With ωB97X-D3(BJ), we obtain for gaseous BO⁻ (singlet, anion of: boron monoxide) a B-O distance of 1.237 Å.
Calculations on dissociation of surface-bound cyclo[CH$_{2}$CH$_{2}$CH$_{2}$CH$_{2}$CH$_{2}$] into cyclo[CH$_{2}$CH$_{2}$CH$_{2}$CH$_{2}$CH]* and H* on CoSi$_{2}$(111) terminated by Si with rev-vdW-DF2 (remark: this method missed its lab check) yield an activation barrier from the adsorbed reactant of 1.06 eV and an energy of the transition state relative to the gas-phase reactant of 0.66 eV.